Simulation summary

compound & space group & system & method & result \\
\hline
TiSe2S & P21/m & carriers: both & HSE & m$_e$* (HSE06, lightest direction) 0.11 m_0; effective mass m* of electrons along the axis of largest mass from the HSE06 hybrid functional 14.08 m_0; assured conduction-band density of states effective mass at the HSE06 level 1.37 m_0; HSE06 Fermi surface complexity factor for electrons 11.5; assured n-type complexity factor calculated with the HSE06 hybrid functional 8.8; minimum vertical separation between the two lowest conduction bands near the CBM (HSE06) 0.17 eV \\
InGe$_2$Te & P$\bar{3}$m1, #164 & carriers: both & HSE & m$_e$* (HSE06, lightest direction) 0.07 m_0; effective mass m* of electrons along the axis of largest mass from the HSE06 hybrid functional 1.58 m_0; assured conduction-band density of states effective mass at the HSE06 level 0.14 m_0; HSE06 Fermi surface complexity factor for electrons 1.6; assured n-type complexity factor calculated with the HSE06 hybrid functional 1.6; minimum vertical separation between the two lowest conduction bands near the CBM (HSE06) 0.06 eV \\
Sb$_2$Te$_3$ & Pnma, #62 & carriers: electrons & HSE & m$_e$* (HSE06, lightest direction) 0.15 m_0; effective mass m* of electrons along the axis of largest mass from the HSE06 hybrid functional 2.15 m_0; assured conduction-band density of states effective mass at the HSE06 level 0.48 m_0; HSE06 Fermi surface complexity factor for electrons 9.5; assured n-type complexity factor calculated with the HSE06 hybrid functional 2.6; minimum vertical separation between the two lowest conduction bands near the CBM (HSE06) 0.00 eV \\
Cd4Te3S & R3m & carriers: both & HSE & m$_e$* (HSE06, lightest direction) 0.12 m_0; effective mass m* of electrons along the axis of largest mass from the HSE06 hybrid functional 0.14 m_0; assured conduction-band density of states effective mass at the HSE06 level 0.13 m_0; HSE06 Fermi surface complexity factor for electrons 0.9; assured n-type complexity factor calculated with the HSE06 hybrid functional 0.9; minimum vertical separation between the two lowest conduction bands near the CBM (HSE06) 1.41 eV \\
MoSe$_2$ & P$\bar{6}$m2, #187 & carriers: electrons & HSE & m$_e$* (HSE06, lightest direction) 0.58 m_0; effective mass m* of electrons along the axis of largest mass from the HSE06 hybrid functional 1.11 m_0; assured conduction-band density of states effective mass at the HSE06 level 1.64 m_0; HSE06 Fermi surface complexity factor for electrons 6; assured n-type complexity factor calculated with the HSE06 hybrid functional 3.8; minimum vertical separation between the two lowest conduction bands near the CBM (HSE06) 0.72 eV \\
Ca3PbS4 & I4/mmm & carriers: both & HSE & m$_e$* (HSE06, lightest direction) 0.12 m_0; HSE06 electron DOS mass 0.89 m_0; assured conduction-band density of states effective mass at the HSE06 level 0.89 m_0; HSE06 Fermi surface complexity factor for electrons 10.8; assured n-type complexity factor calculated with the HSE06 hybrid functional 10.8; minimum vertical separation between the two lowest conduction bands near the CBM (HSE06) 1.27 eV \\
Cu$_2$ZnGaSi$_2$P$_3$S$_3$ & P3$_1$, #144 & carriers: electrons & HSE & m$_e$* (HSE06, lightest direction) 0.24 m_0; effective mass m* of electrons along the axis of largest mass from the HSE06 hybrid functional 1.97 m_0; assured conduction-band density of states effective mass at the HSE06 level 1.95 m_0; HSE06 Fermi surface complexity factor for electrons 13.6; assured n-type complexity factor calculated with the HSE06 hybrid functional 13.6; minimum vertical separation between the two lowest conduction bands near the CBM (HSE06) 0.01 eV \\